DFT results

r²SCAN run on Mn in Im-3m, (111) surface finished: work function Φ = 3.64 eV; vs lab value: Mn (I-43m): work function = 3.91 eV (thermionic)
r²SCAN run on hexagonal AgVS₂ in P6₃/mmc, (0001) slab finished: work function Φ = 4.45 eV
r²SCAN run on rhombohedral Sc₄SiTe₃ in R3̄m, (011̄8) slab finished: work function Φ = 3.47 eV
r²SCAN+rVV10 run on ullmannite-type PdSbS in P2₁3, (100) slab finished: work function Φ = 4.97 eV
r²SCAN run on orthorhombic BaPt₅Ge₂ in Immm, (001) slab finished: work function Φ = 2.84 eV
r²SCAN+rVV10 run on orthorhombic NiRhGe in Pnma, (112) slab, without spin polarization finished: work function Φ = 4.90 eV
r²SCAN run on tetragonal HfCo₂Si₂ in I4/mmm, (001) slab, without spin polarization finished: work function Φ = 3.70 eV
r²SCAN run on monoclinic Hf₂CuGe₂ in C2/m, (100) slab finished: work function Φ = 4.10 eV
r²SCAN+rVV10 run on rhombohedral InSnSe in R3̄m, (0001) slab finished: work function Φ = 4.82 eV
r²SCAN run on hexagonal Sr₄Cd₃Si₅ in P6̄m2, (112̄8) slab finished: work function Φ = 3.54 eV
r²SCAN run on hexagonal YHg₃ in P6₃/mmc, (101̄0) slab finished: work function Φ = 4.07 eV
r²SCAN run on orthorhombic Ba₃Au₄Sn₄ in Immm, (114) slab finished: work function Φ = 3.43 eV
r²SCAN run on orthorhombic NbRhSi in Pnma, (210) slab finished: work function Φ = 4.63 eV
r²SCAN run on orthorhombic YSiH in Cmcm, (130) slab finished: work function Φ = 3.80 eV
r²SCAN run on triclinic Ti₄Ir₃ in P1̄, (021) slab finished: work function Φ = 4.35 eV
r²SCAN run on TbNi2Si2 in I4/mmm, (103) surface, no spin finished: work function Φ = 4.14 eV
r²SCAN run on Zr3SnC in Cmcm, (011) surface finished: work function Φ = 3.60 eV
r²SCAN+rVV10 run on monoclinic Cu₂ScTe₃ in C2/m, (401̄) slab finished: work function Φ = 5.23 eV
r²SCAN run on FeCo2B in Pnma, (121) surface finished: work function Φ = 4.77 eV
r²SCAN run on Hf2Zn in I4/mmm, (107) surface finished: work function Φ = 3.94 eV
r²SCAN run on orthorhombic Zr₃CdO in Cmcm, (130) slab finished: work function Φ = 3.70 eV
r²SCAN run on YCo3Ni2 in Cmmm, (201) surface finished: work function Φ = 4.06 eV
r²SCAN run on cubic Mn₃Pd₂₀P₆ in Fm3̄m, (100) slab finished: work function Φ = 4.82 eV
r²SCAN run on LaAg10Al2 in Fmmm, (012) surface finished: work function Φ = 4.03 eV
r²SCAN run on orthorhombic MnIr₂ in Immm, (051) slab finished: work function Φ = 4.90 eV
r²SCAN+rVV10 run on orthorhombic Pd₃Ge₂ in Cmcm, (130) slab finished: work function Φ = 4.74 eV
r²SCAN run on hexagonal Laves phase ScFe₂ in P6₃/mmc, (0001) slab finished: work function Φ = 3.09 eV
r²SCAN+rVV10 run on cubic Li₂HgBi in Fm3̄m, (110) slab finished: work function Φ = 3.97 eV
r²SCAN run on tetragonal Mo₄FeB₃ in I4/mcm, (001) slab finished: work function Φ = 4.73 eV
r²SCAN+rVV10 run on CsCl-type ScAu, (110) slab finished: work function Φ = 3.79 eV
r²SCAN run on rhombohedral ScVNi₂Sn₂ in R3m, (112̄0) slab, without spin polarization finished: work function Φ = 4.25 eV
r²SCAN run on orthorhombic Hf₂CuGe₄ in Cmcm, (010) slab finished: work function Φ = 4.29 eV